Calculations on LaH2I in P-3m1, No. 164 with r2SCAN+D3(BJ) yield an electron effective mass of 1.03 electron masses.
With TASK, we obtain for a neutral Sc-on-In antisite (site 1 of 2) in NaScIn2Cl6 in R3 (30-atom cell) (remark: doubtful: the cells may be in different spin or electronic states, so their differences needn't come from the stated change) a net spin moment of the cell of 2 μB and a largest spin moment on one atom of 0.597 μB.
Calculations on the (100) facet of BaCuAlSi2 in I-4m2, No. 119 (4.3 Å film) with HSE06 hybrid DFT yield a theoretical band gap of 0.00 eV.
With AM05, we obtain for a neutral Cu interstitial in YGaAl6N8 in P-42m (32-atom cell, from the pure elements) (remark: doubtful: it includes the strain energy of another functional's geometry) a formation energy of 5.17 eV.
Calculations on Ge substituting for Mo in ZnMoO4 in P2/c (1 in 4) with HSE06 hybrid DFT yield a lattice constant a of 4.677 Å, a lattice constant b of 5.750 Å, a lattice constant c of 4.892 Å, a mean distance from the doped site to its 4 nearest neighbours of 1.863 Å and a change in volume per atom of -0.274 %.
With r2SCANh, we obtain for ordered ZrSe0.25S1.75 in R3m, No. 160 (remark: doubtful: it includes the strain energy of another functional's geometry) an energy of mixing from ZrS2 and ZrSe2 in the Fd-3m structure of 0.707 meV/atom.
Calculations on RbCdInI6 in P312, No. 149 with DFT (PBEsol) yield an electron effective mass of 0.52 electron masses.
Calculations on beta-OsP4 with HISS yield a theoretical band gap of 2.39 eV. In experiments on OsP4 (P-1), the band gap is 0.6 eV (h, triclinic, powder, 450 to 500 K, thermal gap, twice the resistivity activation energy, resistivity vs temperature).
With DFT (PBEsol), we obtain for Ti_{Mg} in MgC2 in P42/mnm, No. 136 (1 in 16) a net spin moment of the cell of 1.926 μB and a largest spin moment on one atom of 0.957 μB.
Calculations on V_{Si}× in Mg2SiTe4 in I-42m, No. 121 (56-atom cell, from the pure elements) with r2SCAN meta-GGA yield a formation energy of 3.22 eV.
With SevenNet-l3i5 (machine-learned potential), we obtain for Pt_{Ir} (site 2 of 2) in RuIr3 in I4/mmm, No. 139 (1 in 24) a substitution energy of 0.21 eV.
With HSE03, we obtain for a thin film exposing the (110) face of MgMnAu2 (about 9 Å thick, with Cd for the outermost Mg) a theoretical band gap of 0.00 eV.
With EAM (force field), we obtain for the (100) facet of CoPtCu2 in I-4m2, No. 119 (3.7 Å film) a surface energy of 2.27 J/m².
With HSE06 hybrid DFT, we obtain for Rb13Ba2Au5Br10 in I4, No. 79 (far pair) (remark: doubtful: it includes the strain energy of another functional's geometry) an interaction energy of the pair (negative for attraction) of 0.286 eV.
With DFT-LDA, we obtain for the (10-10) facet of ZrTi5 in P-62m, No. 189 (8.9 Å film) (remark: doubtful: it includes the strain energy of another functional's geometry) a surface energy of 2.24 J/m².
With PET-OMat-S (machine-learned potential), we obtain for the (10-10) facet of Mn2Co3Ge in P-3m1, No. 164 (10.4 Å film) a surface energy of 2.39 J/m².
Calculations on Pb_{Ga} in Sr6RhGa2 in P31m, No. 157 (1 in 6) with r2SCAN meta-GGA yield a lattice constant a of 8.958 Å, a lattice constant c of 4.466 Å, a mean distance from the doped site to its 9 nearest neighbours of 3.520 Å and a change in volume per atom of 0.983 %.
Calculations on a neutral Sb-on-P antisite in Al3P2Sb in Imm2 (54-atom cell, from the pure elements) with PET-OMat-S (machine-learned potential) yield a formation energy of 1.22 eV.
With rVV10, we obtain for ordered In0.375Ga0.625Se0.5S0.5 in Pm, No. 6 a formation energy of -0.60 eV per atom.
Calculations on the (100) facet of In3BiSe in P21/m, No. 11 (13.0 Å film) with r2SCAN meta-GGA yield a work function of 4.44 eV.
Calculations on the (001) facet of Rh5CuAl6 in Immm, No. 71 (12.8 Å film) with rev-vdW-DF2 (remark: doubtful: it includes the strain energy of another functional's geometry) yield a surface energy of 1.72 J/m².
With HSE06 hybrid DFT, we obtain for a (010) film of TiRh2 (about 12 Å thick, with Hf for the outermost Ti) a theoretical band gap of 0.00 eV.
With SG4, we obtain for the (001) surface of Zr2CuGe4 in Cmcm (9.4 Å film) a density of states within about 0.2 eV of the Fermi level of 0.492 states/eV per atom.
Calculations on H substituting for O (4-fold site) in orthorhombic SrSnO3 in Pnma (1 in 24) with r2SCAN meta-GGA yield a lattice constant a of 5.775 Å, a lattice constant b of 8.102 Å, a lattice constant c of 5.752 Å, a mean distance from the doped site to its 2 nearest neighbours of 2.079 Å and a change in volume per atom of 1.518 %.
Calculations on HfTaSnS6 in P3m1 with HSE06+D3(BJ) yield a density of states within about 0.4 eV of the Fermi level of 0.188 states/eV per atom.
Calculations on In3BN4 in P63mc, No. 186 with DFT (PBEsol) yield a shear modulus (Hill average) of 77.81 GPa, a Young's modulus (Hill average) of 202.6 GPa, an elastic constant C11 of 266.7 GPa, an elastic constant C12 of 127.9 GPa and an elastic constant C13 of 101.0 GPa.
With r2SCAN+D3(BJ), we obtain for Ag6Cu3Al5Sn in Fmm2, No. 42 a density of states within about 0.4 eV of the Fermi level of 0.345 states/eV per atom and an energy of mixing from Ag2CuSn2 and Ag2CuAl2 in the I4/mmm structure of 39.84 meV/atom.
With DFT-LDA, we obtain for a thin film exposing the (110) face of Y2ZnIn (about 10 Å thick, with Sn for the outermost In) a work function of 3.24 eV.
Calculations on Ru_{Nb} in Nb4O5 in P42/nmc, No. 137 (1 in 16) with PET-OMat-S (machine-learned potential) yield a substitution energy of 3.18 eV.
Calculations on the (11-20) facet of Zr2Ni3Sn2 in R3m, No. 160 (10.9 Å film) with r2SCAN+rVV10 yield a density of states within about 0.2 eV of the Fermi level of 0.663 states/eV per atom.
With HISS, we obtain for Ge substituting for S in In2S3 in R-3c (1 in 18) (remark: doubtful) a theoretical gap between filled and empty levels of 0.372 eV.
Calculations on the (10-10) facet of NiWP2 in P63/mmc, No. 194 (11.5 Å film) with HSEsol yield a work function of 5.11 eV.